| formula | symmetry | case | theory | remark | ΔE_sub [eV] |
|---|---|---|---|---|---|
| orthorhombic Ga₃In₃As₂Sb₄ | Pmm2, orthorhombic | point defect Ge(Ga) (site 1 of 3), sublattice concentration 1/6 | PBEsol+D3(BJ) | doubtful: it includes the strain energy of another functional's geometry | 0.83 |
| tetragonal In₂BP₃ | I4̄m2, tetragonal | point defect Zn(In), sublattice concentration 1/10 | WC | doubtful: it includes the strain energy of another functional's geometry | -0.05 |
| rhombohedral RhTe₆I₃ | R3̄c, rhombohedral | point defect Ni(Rh), sublattice concentration 1/4 | HSE06 hybrid DFT | doubtful: it includes the strain energy of another functional's geometry | 1.61 |
| Ni3V2O8 | Cmce | Li substituting for V, 1 in 4 | DFT (PBEsol) | - | 5.08 |
| tetragonal Ga₄PAsSb₂ | I4̄, tetragonal | point defect N(P), sublattice concentration 1/4 | r²SCAN+D4 | - | 1.19 |
| wolframite-type magnesium molybdate | - | point defect Ti(Mo), sublattice concentration 1/4 | r2SCAN meta-GGA | - | 1.31 |
| scheelite-type barium molybdate(VI) | I4₁/a, tetragonal | point defect Cd(Mo), sublattice concentration 1/4 | r2SCAN meta-GGA | - | 12.31 |
| hexagonal Ni₂La₂GeSi | P6̄m2, hexagonal | point defect Pt(Ni) (next to 3 Ge), sublattice concentration 1/8 | BLYP | doubtful: it includes the strain energy of another functional's geometry | -1.06 |
| cubic AuLaSrGe | F4̄3m, cubic | point defect Sb(Ge), sublattice concentration 1/8 | HSE06 hybrid DFT | doubtful: it includes the strain energy of another functional's geometry | -0.81 |
| hexagonal Pb₃Zr₅Se | P6₃/mcm, hexagonal | point defect P(Se), sublattice concentration 1/4 | r2SCAN meta-GGA | - | -0.34 |
| L12 Rh₃V | - | point defect Ce(V), sublattice concentration 1/8 | DFT (PBEsol) | - | -0.19 |
| rhombohedral ZnCd₆S₂Se₅ | R3m, rhombohedral | point defect In(Cd) (site 1 of 6), sublattice concentration 1/24 | DFT (PBEsol) | - | 0.65 |
| cadmoselite (cadmium(II) selenide) | - | point defect Sn(Se), sublattice concentration 1/18 | r2SCAN meta-GGA | - | 3.70 |
| Ba2SrRuO6 | R-3 | F substituting for O, 1 in 18 | DFT-LDA | not the ground state; doubtful: it includes the strain energy of another functional's geometry | -2.02 |
| orthorhombic Al₂TiO₅ (dialuminium titanium pentaoxide) | Cmc2₁, orthorhombic | point defect Si(Al) (site 1 of 2), sublattice concentration 1/12 | MACE-MPA-0+D3(BJ) (machine-learned potential) | - | 0.97 |
| Cd2Zn2SSe3 | Amm2 | Ga substituting for Cd, 1 in 8 | DFT-LDA | doubtful: it includes the strain energy of another functional's geometry | 0.74 |